Calculated properties

- Cu2HfIn (Fm-3m), relaxed using the r2SCAN functional: r²SCAN ballistic conductance per unit area across the (001) plane 0.559 ×10¹⁵ S/m², ballistic conductance per unit area across the (110) plane 0.592 ×10¹⁵ S/m², ballistic conductance per unit area across the (111) plane 0.632 ×10¹⁵ S/m²
- the gas-phase dissociation Si(O)HMe → Si(O)H + CH3: B2GP-PLYP-D3(BJ)//ωB97X-D3(BJ) (remark: not checked against measurements) D_0 3.51 eV
- OH-terminated amorphous SiO2 (4.1 OH nm⁻²), MoO2Cl2 adsorbed on a full inhibitor layer of butyltrihydroxysilane (bound by Si(nBu)(OH)3 + H* → SiC4H11O2* + H2O; 2.8 per nm²), slab cell with a surface area of 1.45 nm²: optB88-vdW//r2SCAN+rVV10 (remark: not checked against measurements; one patch of a glass that a learned potential made; the slab has a lower form) energy of molecular adsorption, with negative values meaning bound -1.05 eV
- α-AlF3(01-12) with an added AlF3 monomer, reaction AlCl2* + F* + SiCl4(g) → AlCl3* + SiFCl3(g) at the added Al atom (originally bonded to 5 F), A = 1.92 nm² per surface cell: rev-vdW-DF2//r2SCAN+rVV10 (remark: not checked against measurements; a state may be metastable) reaction energy ΔE for taking up the ligand 0.00 eV
- low-density amorphous InGaZnO4 (5.24 g/cm³), O atom (bonded to 2 Ga and 1 Zn; 3.95 Å from the defect) at interstitial H (charge +1; as a hydroxyl; nearest metals In at 2.6 Å, Zn at 2.6 Å, Ga at 2.7 Å, In at 2.8 Å and Zn at 2.8 Å): r²SCAN (remark: such values missed their lab check; a learned potential made the glass) ¹⁷O QCC (C_Q) 5.43 MHz, η (EFG) 0.40
- amorphous indium gallium oxide with an atomic In:Ga ratio of 3:1, O atom (bonded to 3 In and 1 Ga; 3.29 Å from the defect) at interstitial H (charge -1; as a hydroxyl; nearest metals In at 2.6 Å, In at 2.7 Å, In at 2.8 Å, In at 2.9 Å and In at 3.1 Å): r²SCAN (remark: such values missed their lab check; a learned potential made the glass; it may ionize in a larger cell; metals trap two of the electrons, and in HSE06 such forms are almost never as stable as charge +1) ¹⁷O QCC (C_Q) 1.76 MHz, η (EFG) 0.47
- gas-phase reaction Ru2Cl4(CO)6 → Ru2Cl4(CO)5 + CO: RPBE//PBE0-D3(BJ) (remark: the same calculation in ωB97M-V missed its lab check) ΔH_r(T = 298 K) 42.2 kJ/mol
- monoclinic HfO2, defect pair of the hydrogen interstitial and the nitrogen interstitial, N↑ − N↓ equivalent to 1 μB at q = +1 and 0 μB at q = 0, higher-lying local minimum at q = 0: r²SCAN (remark: one charge is never the lowest (negative U); the host also self-traps holes; such barriers missed their lab check, and real ones can be far lower) activation barrier for capture of a hole at charge 0, Marcus model 0.00 eV